Calculated properties

Task: estimate the r2SCAN+rVV10 result for a surface O atom (bonded to H and Zr; accepting an H bond from N, accepting an H bond from O; 0.4 Å above the adsorbate-free surface's top heavy atom) beside intact adsorbed NH3 on hydroxylated (-111) face of monoclinic-phase ZrO2 bearing 4.5 bridging OH groups per square nanometer (θ = 0.75 nm⁻²) (remark: a bond of the surface opens).
Answer: bonded O–H distance 0.96 Å, bonded O–Zr distance 2.07 Å, H···A contact length of the accepted hydrogen bond (D = O) 2.08 Å and H···A contact length of the accepted hydrogen bond (D = N) 1.98 Å

Task: estimate the r2SCAN+rVV10 result for an O atom (in C4H13N2OSn; bonded to H and Sn) of the adsorbed product of the step O-Sn(NMe2)3* + H2O → O-Sn(NMe2)2(OH)* + HNMe2 (earlier: Sn(NMe2)4 binds at O-H and loses NMe2 as HNMe2) on hydroxylated (111)-oriented slab of bixbyite In2O3 with 3.4 bridged OH groups per nm² (θ = 0.56 nm⁻²) (remark: the product may have lower forms).
Answer: bonded O–H distance 0.96 Å, bonded O–Sn distance 2.02 Å and height along the surface normal, measured from the adsorbate-free slab's topmost heavy atom 3.4 Å

Q: What does r2SCAN+rVV10 give for a surface O atom (bonded to H and 2 Zn; accepting an H bond from O; 0.2 Å above the adsorbate-free surface's top heavy atom; one of 2 alike) beside intact adsorbed SiMe2(NMe2)2 on hydroxylated wurtzite ZnO(0001), with 5.6 bridging OH per nm² (coverage 0.92 per nm²) (remark: the slab has an unscreened polarization field; a bond of the surface opens)?
A: The bonded O–H distance is 0.96 Å, the minimum bond distance r_min(O–Zn) is 2.05 Å, the d_max(O–Zn) is 2.16 Å and the H···A contact length of the accepted hydrogen bond (D = O) is 1.86 Å.

Task: estimate the r2SCAN+rVV10 result for an O atom (bonded to H and C; donating an H bond to O) of intact adsorbed acetic acid on bare Cu2O(111) surface (θ = 0.81 nm⁻²) (remark: another termination may be more stable; the surface is metastable, as it has a lower form; includes a rearrangement of the slab).
Answer: bonded O–H distance 1.05 Å, bonded O–C distance 1.29 Å, hydrogen-bond distance from the donated H to the O acceptor 1.44 Å and height along the surface normal, measured from the adsorbate-free slab's topmost heavy atom 2.2 Å